Crystal  System  Functional  Remark  Result
CH3* on CO-precovered Mo(110), 7.1 CO nm⁻²  1.12 nm² surface supercell  r²SCAN+rVV10//rev-vdW-DF2  the same calculation in rev-vdW-DF2 missed its lab check on clean surfaces  surface binding energy of the adsorbate, E_b (negative if bound) -2.24 eV; adsorption energy relative to that on the clean surface (positive = destabilized) 0.41 eV
H2O adsorbed on Ru(0001) precovered with 1.3 dmpd per nm²  1.59 nm² cell, dmpd: 2,4-dimethylpentadienyl  optB88-vdW//rev-vdW-DF2  the same calculation in rev-vdW-DF2 missed its lab check on clean surfaces  surface binding energy of the adsorbate, E_b (negative if bound) -0.53 eV
SiMe3Cl adsorbed on α-cristobalite SiO2(101) with 4.9 OCH3 per nm²  coverage 0.61 × 10¹⁴ cm⁻², molecular state  HSE06-D3//r²SCAN+rVV10  not checked against measurements; distant slab atoms move, so it may depend on the cell's size  adsorption energy, negative when adsorption is favourable -0.44 eV
adsorbed SF4 on a bare monoclinic HfO2 (-111) surface  coverage 0.76 × 10¹⁴ cm⁻², molecular state  RPBE-D3//r²SCAN+rVV10  not checked against measurements; at best metastable, as a reacted form is lower in r2SCAN+rVV10  adsorption energy, negative when adsorption is favourable -0.53 eV
cod adsorbed on Ir(100)  cod: 1,5-cyclooctadiene  RPBE//rev-vdW-DF2  the same calculation in rev-vdW-DF2 missed its lab check  surface binding energy of the adsorbate, E_b (negative if bound) -0.82 eV; formation energy ΔE_f with respect to gaseous CH4 and H2 8.48 eV
Al(EtCp)(CH3)2 adsorbed on Al/Ru-terminated RuAl(110)  -  r²SCAN+rVV10//rev-vdW-DF2  the same calculation in rev-vdW-DF2 missed its lab check; an adsorbate's ring lies on the surface, and has nearly left its metal; the slab's lower magnetic state isn't used  surface binding energy of the adsorbate, E_b (negative if bound) -3.50 eV; formation energy w.r.t. Al(s) + CH4(g) + H2(g) 5.70 eV
Al(C2H5)2(acac) adsorbed on Al-terminated NiAl(100)  acac: acetylacetonate  r²SCAN+rVV10//rev-vdW-DF2  the same calculation in rev-vdW-DF2 missed its lab check  surface binding energy of the adsorbate, E_b (negative if bound) -3.56 eV; E_f (vs. Al(s), CH4(g), H2O(g), H2(g)) 3.58 eV